DFT results

Compound, Space group, System, Functional, Remark, Result
bare zinc-blende ZnS(110), -, "C atom (bonded to H, N and C; one of 2 alike) of intact adsorbed pyridine, surface coverage 0.82 nm⁻²", r2SCAN ΔSCF on r2SCAN+rVV10 geometries, not checked against measurements, "initial-state part of the C 1s shift (relative to C bonded to H, N and C in gaseous pyridine) 1.66 eV"
hydroxylated monoclinic HfO2(-111) with terminal and bridging OH densities of 2.3 and 2.3 nm⁻² respectively, -, "band of the symmetric C-H stretch of CH3 bonded to In (2 modes per cell) at the reacting site after the step O-H* + InMe3 → O-InMe2* + CH4, cell area 1.3 nm²", r2SCAN+rVV10, such values missed their lab check in r2SCAN+rVV10; noisy force constants; the product may have lower forms, harmonic wavenumber (intensity-weighted mean) 3016 cm-1; anharmonic wavenumber (Morse estimate) 2888 cm-1; harmonic wavenumber with D in place of H 2163 cm-1
inward B transport at the tetragonal MoSi2(110) surface terminated by both Mo and Si, -, "B at 1.9 at./nm², from its strongest binding site on the surface to its strongest within 2.15 Å below it", r2SCAN+rVV10 + harmonic transition-state theory on rescaled rev-vdW-DF2 geometries and vibrations, not checked against measurements; the highest saddle may be that of a move along the surface; the saddle leads to a state with a displaced host atom, log10 of the rate constant in s⁻¹ (200 °C) 10.2; log10 of the rate constant in s⁻¹ (300 °C) 10.7; log10 of the rate constant in s⁻¹ (400 °C) 11.0
GaAlAs2 in the P-4m2 structure with 12.5% Cd occupancy of the Ga sublattice (1.4×10²¹ cm⁻³), -, "atomically ordered alloy, neutral dopants on a regular lattice, r2SCAN cell of the dopant-free crystal, SOC off", HSE06 on r2SCAN geometries, this method missed its lab check, rise of the absorption edge (undoped host with as many holes in rigid bands) 0.389 eV; optical effective mass (undoped host with as many holes in rigid bands) 0.494 m_e; unscreened plasma energy (undoped host with as many holes in rigid bands) 1.95 eV
ordered In0.25Al0.75P, P-43m, "point defect K_In, ordered alloy", r²SCAN, this charge state isn't settled, Bader charge of the K atom (defect charge +1) 0.75 e
"slab model of the orthorhombic Pca21 ZrO2 (111) surface (free-standing, 6 cation layers)", -, "polar axis ∥ c, per 1×2 cell of 92 Å²: 2 OH⁻ on the positive face, 2 H⁺ on the negative face, 2 Y-for-Zr substitutions, 1 O vacancy, with Y in the surface cation layer at the positive end of the polarization", PBEsol on r2SCAN+rVV10 geometries, the same calculation in r2SCAN+rVV10 missed its lab check, segregation energy from the film's middle (negative if favorable) -1.389 eV per Y
pristine platinum (111) substrate, -, "Si atom (bonded to N and 3 C) of intact adsorbed SiMe3(NMe2), surface coverage 0.94 nm⁻²", RPBE ΔSCF on r2SCAN+rVV10 geometries, "its lab check passed, but had no case like this", "core-level Si 2p3/2 binding energy (from the Fermi level, calibrated to one measured line) 100.60 eV"
wurtzite GaN, P63mc, "In on Ga's site next to Li on Ga's site, charge 0, spin 1, about C1 symmetry, nucleus: Ga with 4 N at 1.93 to 1.95 Å, 3.32 Å from the atom with the most spin", HSE, the isotropic part lacks core polarization, isotropic ⁶⁹Ga hyperfine coupling a -49.6 MHz; axial ⁶⁹Ga hyperfine coupling b (A∥ = a + 2b) -0.69 MHz